crystal; system; functional; remark; weight of the assigned motion in the band [%]
α-cristobalite SiO2(101) with 4.9 single silanols per nm²; "band of the Hf-O stretch of O bonded to Hf and Zn (mixed with the motion of the slab's own bonds; one mode per cell) at the reacting site after the step Zn-O-H* + Hf(NMe2)4 → Zn-O-Hf(NMe2)3* + HNMe2 (earlier: ZnMe2 binds at O-H and loses Me as CH4, then H2O replaces the grafted group's Me with OH, releasing CH4), 1.6 nm² cell"; r2SCAN+rVV10; "the product may have lower forms; less sure, as it couples to atoms that were held"; 75
H/Ge(100)-(2×1) at 1 ML coverage (one H on each dimerized Ge); "band of the skeletal bend at N bonded to two C and Hf (mixed with the skeletal bend at Hf bonded to Ge and three N; the higher in wavenumber of 2 such; one mode per cell) at the reacting site after the step Ge-H* + Hf(NEtMe)4 → Ge-Hf(NEtMe)3* + HNEtMe, simulation cell of 1.3 nm²"; r2SCAN+rVV10; the product may have lower forms; 41
amorphous Si3N4 slab bearing 4.3 NH2 and 4.3 NH per square nanometer of surface; "band of the rock of CH3 bonded to Si (the highest in wavenumber of 4 such; 3 modes per cell) at the reacting site after the step N-H* + SiMe3(NMe2) → N-SiMe3* + HNMe2, simulation cell of 1.2 nm²"; r2SCAN+rVV10; "one small patch, and a learned potential made the glass; the product may have lower forms"; 63
bare Cu(111) surface; "band of the bend of CH bonded to two C (mixed with the bend of CH bonded to two C and Cu; bend of NH bonded to C and two Cu; the 2nd highest in wavenumber of 8 such; one mode per cell) at the reacting site after the step aniline → NHPh* + H* (aniline dissociates at a bond to H), simulation cell of 0.9 nm²"; r2SCAN+rVV10; the product may have lower forms; 43
fully passivated Si(100)-2×1 with one OH on each dimer atom along one side of the row and one H on each along the other; "band of the bend of OH bonded to Si (mixed with the Si-O stretch of OH bonded to Si; motion of the slab's own bonds; the lower in wavenumber of 2 such; one mode per cell) at the reacting site before the step O-H* + O-MoO2Cl* → (O)2MoO2* + HCl (earlier: MoO2Cl2 binds at O-H and loses Cl as HCl), simulation cell of 1.2 nm²"; r2SCAN+rVV10; -; 45
clean (-111) surface of HfO2 in the monoclinic phase; "band of the rock of CH3 bonded to N (the highest in wavenumber of 3 such; 2 modes per cell) at the reacting site after the step SiMe2(NMe2)2 → SiMe2(NMe2)* + NMe2*, simulation cell of 1.3 nm²"; r2SCAN+rVV10; the product may have lower forms; 67
Ru(0001), with a quarter layer of O in hcp hollows (2×2); "band of the antisymmetric deformation of CH3 bonded to Ru (mixed with the antisymmetric deformation of CH3 bonded to In; 2 modes per cell) at the reacting site after the step InMe3 → InMe2* + Me*, simulation cell of 1.0 nm²"; r2SCAN+rVV10; the product may have lower forms; 60
bare Rh(111) surface; "band of the rock of CH3 bonded to C (mixed with the twist of CH2 bonded to C and Rh; the 4th highest in wavenumber of 4 such; one mode per cell) at the reacting site after the step ZnEt2 → ZnEt* + Et*, simulation cell of 1.0 nm²"; r2SCAN+rVV10; the product may have lower forms; 52
hydroxyl-terminated MgO(111) (bridging OH, 13.1 nm⁻²); "band of the bend of OH bonded to three Mg (mixed with the bend of OH bonded to Hf and three Mg; the 3rd highest in wavenumber of 4 such; 3 modes per cell) at the reacting site after the step O-H* + Hf(NMe2)4 → O-Hf(NMe2)3* + HNMe2, simulation cell of 0.9 nm²"; r2SCAN+rVV10; the product may have lower forms; 65
Ir(111) with 0.25 ML of O in fcc hollows, (2×2); "band of the bend of CH bonded to two C, Ir and Pt (the 3rd highest in wavenumber of 4 such; one mode per cell) at the reacting site after the step Pt(MeCp)Me3 → C9H15Pt* + H* (Pt(MeCp)Me3 dissociates at a C-H bond of the ring's methyl), simulation cell of 1.0 nm²"; r2SCAN+rVV10; the product may have lower forms; 37
α-Al2O3(0001) (hydroxylated, bridging OH: 15.3 nm⁻²); "band of the rock of CH3 bonded to Si (the 2nd highest in wavenumber of 3 such; 2 modes per cell) at the reacting site before the step O-SiMe3* + AlMe3 → O-AlMe2* + SiMe4 (earlier: SiMe3(NMe2) binds at O-H and loses NMe2 as HNMe2), simulation cell of 1.4 nm²"; r2SCAN+rVV10; -; 58
bare Mo(110) surface; band of the torsion of CH3 bonded to C (one mode per cell) at the reacting site after the step Ru(dmbd)(CO)3 → Ru(dmbd)(CO)2* + CO* (dmbd = 2,3-dimethylbutadiene), simulation cell of 1.1 nm²; r2SCAN+rVV10; the product may have lower forms; 28